- corundum (alumina), nearest-neighbor La_{Al}–Y_{Al} pair, charge +2, spin 1, about C1 symmetry, nucleus: O with 2 Al at 1.88 to 1.95 Å, 1 O at 2.14 Å, 1 La at 2.22 Å and 1 Y at 2.26 Å, 6.04 Å from the atom with the most spin: r²SCAN on HSE06 geometries (remark: in a test radical the isotropic part was over 25% off the all-electron value) a_iso(¹⁷O) -43.0 MHz, ¹⁷O anisotropic HFCC A_aniso (A∥ = A_iso + 2A_aniso) -31.6 MHz
- monoclinic ZrO2 (P21/c), C on O's site next to Y on Zr's site, charge 0, spin 1/2, on the O site with 3 Zr at a mean 2.09 Å, about C1 symmetry, nucleus: O with 3 Zr at 2.07 to 2.10 Å, 2.77 Å from the atom with the most spin: HSE06 a_iso(¹⁷O) -12.8 MHz, ¹⁷O anisotropic HFCC A_aniso (A∥ = A_iso + 2A_aniso) -4.27 MHz, nuclear quadrupole coupling constant of ¹⁷O -0.88 MHz, EFG asymmetry parameter η 0.50, Voronoi spin population of the atom 0.028 electrons, atomic s spin population ρs (PAW sphere) 0.002 electrons
- ordered Hf₀.₅Zr₀.₅O₂ (No. 7), nearest-neighbor La_{Hf}–Sc_{Hf} pair, polar orthorhombic phase, Hf and Zr in alternate (001) planes, charge -1, spin 1/2, about C1 symmetry, nucleus: O with 2 Hf at 2.05 to 2.15 Å and 1 Zr at 2.15 Å, 4.55 Å from the atom with the most spin: DD-PBE0 on HSE06 geometries (remark: this charge is never the stable one) a_iso(¹⁷O) -4.06 MHz, ¹⁷O anisotropic HFCC A_aniso (A∥ = A_iso + 2A_aniso) -4.49 MHz, nuclear quadrupole coupling constant of ¹⁷O 1.50 MHz, Voronoi spin population of the atom 0.025 electrons
- monoclinic hafnium oxide, nearest-neighbor S_{O}–Fᵢ pair, charge 0, spin 1/2, on the O site with 3 Hf at a mean 2.08 Å, about C1 symmetry, nucleus: O with 3 Hf at 2.06 to 2.12 Å, 2.48 Å from the atom with the most spin: DD-PBE0 on HSE06 geometries (remark: this charge is never the stable one) a_iso(¹⁷O) -30.9 MHz, ¹⁷O anisotropic HFCC A_aniso (A∥ = A_iso + 2A_aniso) -17.1 MHz, nuclear quadrupole coupling constant of ¹⁷O -1.27 MHz, Voronoi spin population of the atom 0.103 electrons
- α-quartz silica, nearest-neighbor Al_{Si}–Liᵢ pair, charge +1, spin 1/2, about C1 symmetry, nucleus: O with 1 Si at 1.61 Å, 1 Al at 1.73 Å and 1 Li at 1.96 Å, 2.76 Å from the atom with the most spin: HSE06 (remark: HSE06, which gave the structure, may spread the hole too far) a_iso(¹⁷O) -4.60 MHz, ¹⁷O anisotropic HFCC A_aniso (A∥ = A_iso + 2A_aniso) -12.4 MHz, nuclear quadrupole coupling constant of ¹⁷O -3.36 MHz, EFG asymmetry parameter η 0.74, Voronoi spin population of the atom 0.070 electrons, atomic s spin population ρs (PAW sphere) 0.001 electrons
- β-gallium oxide (No. 12), Se_{O}, charge +1, spin 1/2, on the O site with 3 Ga at a mean 1.91 Å, about C1 symmetry, nucleus: O with 4 Ga at 1.88 to 2.14 Å, 2.98 Å from the atom with the most spin: DD-PBE0 on HSE06 geometries (remark: this charge is never the stable one) a_iso(¹⁷O) -15.7 MHz, ¹⁷O anisotropic HFCC A_aniso (A∥ = A_iso + 2A_aniso) -4.89 MHz, nuclear quadrupole coupling constant of ¹⁷O -1.98 MHz, Voronoi spin population of the atom 0.029 electrons